Computed values

According to rev-vdW-DF2, Al(CH3)2Cl adsorbed on Al-terminated Al3Ti(110) precovered with 8.6 Br per nm² (1.4 nm² cell) (remark: the surface itself rearranges; the layer rearranges into a lower form than its reference; may include a further rebuilding of the surface) has a longest Al-C bond length within the adsorbate of 1.96 Å and a Al-Cl bond length within the adsorbate of 2.16 Å.

At the RPBE on r²SCAN geometries level, Ta-site Sc (Sc_{Ta}) in tetragonal N5Ta4 (I4/m) (remark: not checked against measurements) shows a solution energy (against bulk Sc and bulk Ta) of -1.73 eV.

According to LAK on r²SCAN geometries, an In atom (bonded to 6 O; 2.62 Å from the defect) at an O vacancy (charge 0; the missing O was bonded to 2 In, 1 Ga and 1 Zn; nearest metals Zn at 1.6 Å, Ga at 1.7 Å, In at 2.4 Å, In at 2.6 Å and In at 3.5 Å) in a-In–Ga–Zn–O with cation ratio In:Ga:Zn = 2:3:1 (remark: such values missed their lab check, which had only other elements; a learned potential made the glass) has a quadrupole coupling C_Q of ¹¹⁵In of 174 MHz.

At the level of a mean-field microkinetic model on optB88-vdW//rev-vdW-DF2 (worse than guessing on published processes), thermal atomic layer deposition of Ru on Ru(10-11) using Ru(EtCp)2 and O3 (doses: 10 Pa for 2 s then 100 Pa for 10 s, with 5 s purges) (remark: this model missed its lab check; the model has no sink for the precursor's carbon, so any that stays limits growth; saturation is unsure, as dense layers rebuild the surface) shows a lowest temperature of the ALD window (scanned from 50 to 400 °C) of 200 °C.

According to LAK on r²SCAN geometries, InAs (F-43m) with Sb on 3.12% of the As sites (5.6×10²⁰ cm⁻³) (periodic array of neutral dopants, at the undoped r2SCAN+rVV10 lattice, no spin-orbit coupling) (remark: not checked against measurements) has a number of free carriers per dopant in the host's bands of 0.00.

At the PBE0-D3(BJ)//ωB97X-D3(BJ) level, the isolated-molecule (gas-phase) reaction Hf(N(CH3)2)4 + H2O2 → Hf(N(CH3)2)3(OOH) + HN(CH3)2 (remark: the same calculation in ωB97M-V missed its lab check on transition metals' reaction enthalpies) shows a reaction enthalpy at 298 K of -73.6 kJ/mol.

At the PBEsol ΔSCF on r²SCAN+rVV10 geometries level, a surface In atom (bonded to 3 As, and to I of the adsorbate; 0.3 Å below the adsorbate-free surface's top heavy atom) beside reacted SiH2I2 (split into H2ISi (on As) and I (on In)) on clean In0.5Ga0.5As(110) slab (adsorbed at an areal density of 0.69/nm²) (remark: its lab check passed, but had no case like this; the alloy is an ordered stand-in; other products may be lower) shows a core-level In 3d5/2 binding-energy shift (relative to the substrate's own line) of 0.20 eV.

At the collision-limit rate theory on CCSD(T)//ωB97X-D3(BJ) level, the gas-phase protolysis ZrF4 + H2O2 → Zr(OOH)F3 + HF (remark: the same calculation in ωB97M-V missed its lab check on rates; no saddle was found, and the real rate may be far lower) shows a log10 of an upper bound on the rate constant in cm³ molecule⁻¹ s⁻¹ (100 °C, high-pressure limit) of -12.1, a log10 of an upper bound on the rate constant in cm³ molecule⁻¹ s⁻¹ (200 °C, high-pressure limit) of -11.5, a log10 of an upper bound on the rate constant in cm³ molecule⁻¹ s⁻¹ (300 °C, high-pressure limit) of -11.1 and a log10 of an upper bound on the rate constant in cm³ molecule⁻¹ s⁻¹ (400 °C, high-pressure limit) of -10.8.

According to rev-vdW-DF2 on r²SCAN+rVV10 geometries, the reaction Hf-O + HCl → Hf-Cl + H-O of one molecule with one Hf-O bond in vitreous HfAl2O5 (attack at the Hf of one HfO7 unit, on a typical 2.11 Å bond whose leaving O is linked to 2 Al and 1 Hf at 100° and 101° to it) (remark: the same calculation in r2SCAN+rVV10 missed its lab check on reaction energies; a learned potential made the glass; other bonds change too; the search is unsure in glasses with a metal; the molecule falls apart with no barrier; the attacked bond doesn't fully break) has a reaction energy (from the free gas and the empty glass, negative if favourable) of 1.97 eV.

At the binary-encounter-Bethe (BEB) theory on G0W0 levels//ωB97X-D3(BJ) level, gaseous ZrCl2(OH) (name: dichloro(hydroxo)zirconium) (remark: not checked against measurements) shows a total electron-impact ionization cross section at 50 eV of 13.1 Å², a total electron-impact ionization cross section at 70 eV of 13.7 Å², a total electron-impact ionization cross section at 100 eV of 13.2 Å², a total electron-impact ionization cross section at 200 eV of 10.4 Å², a total electron-impact ionization cross section at 500 eV of 6.05 Å² and a total electron-impact ionization cross section at 1000 eV of 3.65 Å².

At the HSE06-D3(BJ)//r²SCAN+rVV10 level, the reaction O-H* + GeCl4 + NH3 → O-GeCl3* + NH3·HCl (first ligand exchange) on α-cristobalite SiO2(101) with 4.9 single silanols per nm² (1.63 nm² cell) (remark: r2SCAN+rVV10 missed its lab check on barriers) shows an activation barrier (from the adsorbed state) of 0.22 eV, a transition-state energy (relative to the separated reactants) of -1.07 eV and a reverse barrier (from the adsorbed products) of 0.71 eV.

According to RPBE, bulk diffusion of Mg in Rh (remark: the same calculation in r2SCAN missed its lab check) has an activation energy including any defect formation of 3.31 eV.

According to PBEsol, Ba-Nb co-doped m-ZrO2 (P21/c), 3.12 cat% Ba and 6.25 cat% Nb (cell and ions relaxed to zero stress, single Zr29Nb2BaO64 SQS cell) (remark: not checked against measurements) has an energy relative to the polar Pca21 phase of -43.6 meV per formula unit.

At the r²SCAN ΔSCF level, the Be–Si complex (Be_{B}–Si_{B}) in h-BN (at the measured lattice, charge 0, atom: Be with 3 N at 1.54 to 1.56 Å, part of the defect) (remark: such values missed their lab check, which had only other elements; functionals differ on Be's initial-state shifts) shows an initial-state part of the Be 1s shift (relative to Be on B's site at charge -1) of 1.22 eV and a final-state (screening) part of the Be 1s shift (relative to Be on B's site at charge -1) of -0.02 eV.

According to PBE0-D3(BJ)//ωB97X-D3(BJ), gaseous Cu(nacnac)(C2H4) (name: (N,N'-dimethyl-2,4-pentanediiminato)(ethylene)copper) (remark: not checked against measurements) has a vertical ionization energy of 6.51 eV and an adiabatic ionization energy of 6.42 eV.

At the HSE06 on r²SCAN geometries level, an In atom (neighbours O at 2.09, 2.11, 2.13, 2.18 and 2.23 Å; nearest metal Zn at 2.97 Å; 2.16 Å from the defect) at an O vacancy with one H 2.5 Å away (charge 0; as H on metal; the missing O was bonded to 3 In; the metals nearest to the vacant site are In at 2.1 Å, In at 2.1 Å, In at 2.2 Å, Zn at 2.9 Å and Ga at 3.5 Å) in a-InGaZnO4 (cooling rate 3 K/ps) (remark: a learned potential made the glass; it may ionize in a larger cell; this form is never the stable one in HSE06) shows a net s spin on the atom (in its PAW sphere) of 0.032 electrons, a net p spin on the atom (in its PAW sphere) of 0.027 electrons and a net d spin on the atom (in its PAW sphere) of 0.007 electrons.

At the TASK level, an As vacancy near the interface of Al2O3 on As-terminated In0.5Ga0.5As(001) (9.7 Å into the In0.5Ga0.5As from interface 1, the upper As-terminated (001) face of In0.5Ga0.5As against Al2O3, at a site bonded to 2 Ga + 2 In) (remark: one site in one model; one charge is only metastable; not converged with the cell's size; the same calculation in HSE06 missed its lab check) shows a transition level above valence band of In0.5Ga0.5As (-1/-2) of 1.07 eV.

According to r²SCAN, the substitutional Mo-Mo pair on Cu sites in cubic Cu (Fm-3m) (cell with 108 lattice sites, actual separation 4.41 Å, nominal site separation 4.37 Å, 2 mutual host neighbours) (remark: this method missed its lab check on indium's pairs in Cu and Ag; the interaction reaches far, so further shells and periodic images may matter) has a binding energy (positive if they attract) of 0.163 eV.

At the ωB97M-V//ωB97X-D3(BJ) level, the gas-phase abstraction Si(CH3)3(N(CH3)2) + NH2 → Si(CH2)(CH3)2(N(CH3)2) + NH3 (remark: this method missed its lab check on activation energies) shows an activation enthalpy at 298 K (from separated reactants, doublet path) of 31.3 kJ/mol.

According to HSE06, the Al–W complex (Al_{Zr}–W_{Hf}) in HfO4Zr (Pc) (polar orthorhombic phase, Hf and Zr in alternate (001) planes, charge -2, spin 3/2, about C1 symmetry, nucleus: Zr with 7 O at 2.02 to 2.41 Å, 3.06 Å from the atom with the most spin) (remark: not checked against measurements) has a quadrupole coupling eQVzz/h of ⁹¹Zr of 28.3 MHz and a field-gradient asymmetry η of 0.20.

At the r²SCAN with a full core hole level, an O atom (neighbours Ga at 1.88 Å (which has 4 O), In at 2.06 Å (5 O), In at 2.30 Å (6 O); 2.24 Å from the defect) at an O vacancy (charge +2; the missing O was bonded to 2 In and 1 Ga; nearest metals Ga at 2.0 Å, In at 2.2 Å, In at 2.5 Å, Ga at 3.3 Å and Zn at 3.6 Å) in amorphous In-Ga-Zn oxide (In:Ga:Zn = 2:1:2) (1 eV broadening, energy scale calibrated to ZnO's measured peak) (remark: not checked against measurements; a learned potential made the glass; includes a lasting rearrangement of the glass) shows a peak cross-section of the O K-edge absorption (1st of 5 peaks) of 0.73 Mb, a peak cross-section of the O K-edge absorption (2nd of 5 peaks) of 0.83 Mb, a peak cross-section of the O K-edge absorption (3rd of 5 peaks) of 0.76 Mb, a peak cross-section of the O K-edge absorption (4th of 5 peaks) of 0.53 Mb and a peak cross-section of the O K-edge absorption (5th of 5 peaks) of 0.36 Mb.

According to DD-r²SCAN, the Si–Si complex (Si_{Hf}–Si_{Hf}) in monoclinic HfO2 (P21/c) (net magnetization 1 μB (q = +1), 0 μB (q = 0)) (remark: such barriers missed their lab check, and real ones can be far lower) has a classical capture barrier from the configuration-coordinate curves (electron capture at charge +1) of 1.24 eV.

At the r²SCAN on r²SCAN+rVV10 geometries level, the reaction Ge-Se + HF → Ge-F + H-Se of one molecule with one Ge-Se bond in vitreous GeSe2 (site selected for a low-lying product state, Ge–Se distance 2.4 Å, first shell of 4 Se for the attacked Ge and 2 Ge for the leaving Se, Ge–Se–Ge = 79°) (remark: the same calculation in r2SCAN+rVV10 missed its lab check on reaction energies; a learned potential made the glass) shows a reaction energy (from the free gas and the empty glass, negative if favourable) of -0.19 eV.

At the ωB97M-V/SMD//B3LYP-D4 level, aqueous-phase H2PO4⁻ attack cleaving the Si–O linkage of a Si(OH)3-OAs(OH)2 cluster representing arsenic-doped oxide (explicit solvation by 3 further H2O, 1 mol dm⁻³ etchant, by an associative mechanism) (remark: this method missed its lab check; the change with temperature is unreliable) shows a Gibbs energy barrier at 80 °C (largest rise from the reactants or any minimum reached first) of 68.1 kJ/mol, a log10 of the Eyring rate per bond in s⁻¹ (80 °C, 1 mol/L of etchant) of 2.8, a Gibbs energy barrier at 160 °C (largest rise from the reactants or any minimum reached first) of 84.8 kJ/mol and a log10 of the Eyring rate per bond in s⁻¹ (160 °C, 1 mol/L of etchant) of 2.7.